DFT results

α-quartz SiO2(0001) with 9.7 geminal silanols per nm², band of the O-H stretch of hydrogen-bonded OH bonded to Si (the lower in wavenumber of 2 such; 2 modes per cell) at the reacting site before the step O-H* + SiMe3(NMe2) → O-SiMe3* + HNMe2, 1.4 nm² cell by DFT-PBEsol (remark: not checked against measurements; rough, from few k-points) → in-plane infrared intensity I_x + I_y per cell 4100 km/mol